Si: silicon with 1 C, 1 F and 1 H added, and 2 Si removed, structure ed0f1a | r2SCAN | energy from the start: -0.93 eV